First-principles data

Calculations on Sr3PdIn (C2/m, No. 12) with r2SCAN yield an EFG Vzz (Pd) of 7.44 ×10²¹ V/m², a Pd quadrupolar asymmetry parameter ηQ of 0.14, a magnitude of CQ(Pd) of 119 MHz, a position of the highest-frequency peak in the palladium NQR spectrum of 35.5 MHz, an EFG Vzz (In) of -11.4 ×10²¹ V/m² and an In quadrupolar asymmetry parameter ηQ of 0.47.
Calculations on CuAuS4 (P21/m, No. 11) with r2SCAN yield an EFG Vzz (Au) of 25.0 ×10²¹ V/m² and an Au quadrupolar asymmetry parameter ηQ of 0.18.
With HSE06, we obtain for a molybdenum substitutional on indium in InP a (0/+) defect level above the top of the valence band of 0.98 eV and a (0/+) defect level below the bottom of the conduction band of 0.44 eV.
With r2SCAN, we obtain for Ca2IrN2 (I4/mmm, No. 139) an EFG Vzz (Ir) of -69.1 ×10²¹ V/m² and an Ir quadrupolar asymmetry parameter ηQ of 0.00.
With r²SCAN + SOC, we obtain for orthorhombic LiMnO2 a Mn orbital moment for magnetization along [0.09 1 0] of -0.019 Bohr magnetons and a mL(Mn) with spins along the c direction of 0.000 Bohr magnetons.
With r²SCAN+rVV10, we obtain for La4IrPS2 (P2/m) an EFG Vzz (Ir) of 29.3 ×10²¹ V/m², an Ir quadrupolar asymmetry parameter ηQ of 0.20, a magnitude of CQ(Ir) of 579 MHz and a position of the highest-frequency peak in the iridium NQR spectrum of 291 MHz.
Calculations on the PbSe (110) [Fm-3m]/Gd2O3 (110) [Ia-3] heterojunction with r²SCAN+rVV10 with HSE06 band edges (remark: 4f levels left out; this method missed its lab check) yield a conduction band offset (PbSe relative to Gd2O3) of -2.97 eV.
With r2SCAN, we obtain for CdZnS2 (Pmn21, No. 31) a hole polaron effective mass of 0.99 m_0.
Calculations on Ca2Co2Ge2N (C2/m, No. 12) with r²SCAN + SOC yield a magnetic anisotropy constant K of 0.15 MJ/m³ and a magnetocrystalline energy of 0.054 meV per magnetic atom.
Calculations on Y3Ir2 (R-3c, No. 167) with r2SCAN yield an EFG Vzz (Ir) of -18.7 ×10²¹ V/m², an Ir quadrupolar asymmetry parameter ηQ of 0.00, a magnitude of CQ(Ir) of 370 MHz and a position of the highest-frequency peak in the iridium NQR spectrum of 185 MHz.
With r²SCAN + SOC, we obtain for Fr2KCrH6 (Fm-3m) a magnetic anisotropy constant K of -0.038 MJ/m³ and a magnetocrystalline energy of -0.044 meV per magnetic atom.
With r²SCAN + SOC, we obtain for Pb2PdBr6 (P21/c, No. 14) (remark: The undoped crystal's own electrons and holes change the coefficient by 10 μV/K or more up to 10¹⁸ per cm³ at 900 K, and the second set's often at heavier doping and lower temperature too. Those values hang on the gap, and on giving electrons and holes the same relaxation time. r2SCAN usually makes a gap too narrow. HSE06 gives these bands a gap of 2.34 eV) a Seebeck coefficient at zero doping and T = 900 K of -25 μV K⁻¹.
Calculations on recoil-free γ-ray resonance absorption by iridium-193 in BaCoIrP2 (I-4m2, No. 119) with r2SCAN yield a Mössbauer quadrupole splitting of iridium of 0.67 mm/s, an EFG Vzz (Ir) of 4.36 ×10²¹ V/m² and an Ir quadrupolar asymmetry parameter ηQ of 0.00.
With r2SCAN, we obtain for recoil-free γ-ray resonance absorption by iridium-193 in IrTaO4 (I41md, No. 109) a Mössbauer quadrupole splitting of iridium of -3.46 mm/s, an EFG Vzz (Ir) of -21.9 ×10²¹ V/m² and an Ir quadrupolar asymmetry parameter ηQ of 0.41.
Calculations on RbMnBi (P4/nmm) with r2SCAN yield an antiferromagnetic transition temperature of 227 K and a maximum spin wave speed c_max of 23 km s⁻¹.
Calculations on the 197Au Mössbauer spectrum of CaAg2Au (P21/c) with r2SCAN yield a Mössbauer quadrupole splitting of gold of -1.90 mm/s, an EFG Vzz (Au) of -16.9 ×10²¹ V/m² and an Au quadrupolar asymmetry parameter ηQ of 0.59.